Simulation summary

amorphous indium gallium oxide with an atomic In:Ga ratio of 1:2, Ga atom (bonded to 4 O; 3.84 Å from the defect) at an O vacancy (charge 0; the missing O was bonded to 3 Ga; nearest metals Ga at 1.5 Å, In at 2.2 Å, Ga at 2.8 Å, Ga at 2.9 Å and Ga at 3.4 Å); r2SCAN meta-GGA (remark: not checked against measurements; a learned potential made the glass; with the core hole its sign may differ); initial-state ΔBE(Ga 1s) vs. the Ga mean in the defect-free film -0.37 eV; initial-state ΔBE(Ga 1s) vs. the same atom without the defect -0.28 eV